DFT results

cubic perovskite barium zirconate, N_{O} defect, with 16.7% nitrogen; B3LYP (remark: doubtful: the cell's symmetry or starting geometry may have kept it from a lower structure); theoretical occupied-unoccupied gap: 0.000 eV
ordered InP0.8As0.2 (space group #8), Vac_{In}^× defect (site 5 of 5), 30 atoms per supercell; PBEsol (remark: doubtful: the moment doesn't fit the electron count, so bands are partly filled on this k-mesh); theoretical occupied-unoccupied gap: 0.000 eV
W3MoSe4Te4 (space group Pm), Cl substituting for Te (site 3 of 4), 1 in 8; optB88-vdW; theoretical occupied-unoccupied gap: 0.000 eV
boron nitride (space group #187), Ge_{B} defect (site 1 of 2), 1/18 substitution; mBJ; theoretical occupied-unoccupied gap: 2.322 eV
WMoSe2Te2 (space group P3m1), As substituting for Se (next to 3 W), 25% As; HSE06; theoretical occupied-unoccupied gap: 0.000 eV
In3GaN3As (space group #156); HSEsol; theoretical occupied-unoccupied gap: 0.000 eV
In2Ga2PAs3 (space group R3m), neutral In vacancy (next to 3 As and 1 P), 32-atom cell; PBE; theoretical occupied-unoccupied gap: 0.000 eV
In2CS (space group #160), Ti_{In} defect (4-fold site), 1/14 substitution; PBE; theoretical occupied-unoccupied gap: 0.000 eV
Al3BAs4 (space group #160), Vac_{As}^× defect (site 4 of 4), 32 atoms per supercell; PBE; theoretical occupied-unoccupied gap: 0.000 eV
ordered Ge0.75Si0.25 (space group #156), Sn_{Ge} defect (site 5 of 9), 1/27 substitution; RPBE; theoretical occupied-unoccupied gap: 0.000 eV
In2GaAlSb4 (space group #1), Vac_{Sb}^× defect (next to 1 Al, 2 Ga and 1 In), 32 atoms per supercell; AM05; theoretical occupied-unoccupied gap: 0.000 eV
carbon, B_{C} defect in a sheet, doped with 3.12% boron, biaxially strained in-plane by +2%; LDA (remark: doubtful: the moment doesn't fit the electron count, so bands are partly filled on this k-mesh); theoretical occupied-unoccupied gap: 0.000 eV
γ-CuI (space group F-43m), neutral I vacancy, 32-atom cell; LDA; theoretical occupied-unoccupied gap: 0.000 eV
Sn2Ge3Si3 (space group P3m1); r2SCAN; theoretical occupied-unoccupied gap: 0.000 eV
InGa2N3 (space group #156), Cd_{In} defect (site 1 of 2), 1/6 substitution; PBEsol; theoretical occupied-unoccupied gap: 0.000 eV
magnesium silicide (space group #225), Al_{Mg} defect, 1/32 substitution; rev-vdW-DF2; theoretical occupied-unoccupied gap: 0.000 eV